Zr2GaSb3 (P-4m2) by r2SCAN-L -> average volume per atom 22.7 Å3/atom